LDA run on Sr₂Pd(001) (Pnma), film thickness 19.3 Å finished: density of electronic states g(E) within roughly 0.4 eV on either side of the Fermi level = 0.499 states/eV per atom
PBEsol+DMFT run on Fe6NiGaN2 (Fm-3m) finished: largest long-lived d-shell local moment in the paramagnetic state = 1.451 μB, maximum equal-time d-shell moment = 2.207 μB
PBEsol run on ordered CdS₀.₆Se₀.₄(010) (Cm), film thickness 4.2 Å finished: valence band maximum below the vacuum level = 5.87 eV
r2SCAN run on RbKBi₂O₄(100) (C2), film thickness 9.8 Å finished: theoretical electronic band gap = 2.51 eV
r2SCAN run on MgSeO₄ (Pnma), Au_Mg, 1 of 8 replaced finished: substitution energy E_sub = 7.70 eV
r2SCAN run on WP2 (C2/m), neutral P vacancy (6-fold site), 36-atom cell, W-rich finished: formation energy = 1.71 eV
HSE06 run on Ag₃In(10-10) (P6₃/mmc), film thickness 10.2 Å (remark: doubtful: it includes the strain energy of another functional's geometry) finished: γ_surf = 0.70 J/m2
r2SCAN run on IrSn₄(100) (P4/nbm), film thickness 9.5 Å finished: γ_surf = 0.95 J/m2
r2SCAN run on ScMn₂Al₅ (I4/mmm), V_Sc⁰, 32-atom supercell finished: average outward relaxation of the first-neighbor shell around the defect = -0.061 Å, maximum host-atom displacement Δr_max = 0.140 Å
LDA run on Na2ThF6 (P-31m), neutral Na interstitial, 27-atom cell finished: theoretical largest eigenvalue gap in the neighborhood of the Fermi level = 6.569 eV, theoretical energy of the lowest unoccupied state relative to the highest occupied state = 0.000 eV
HSE06 run on Sn2Ge5 (P-1) finished: density of electronic states g(E) within roughly 0.4 eV on either side of the Fermi level = 0.033 states/eV per atom
rVV10 run on Ti₂WMoS₈ (Pmm2), Mo_Ti⁰ (site 1 of 2), 24-atom supercell finished: density of electronic states g(E) within roughly 0.4 eV on either side of the Fermi level = 0.548 states/eV per atom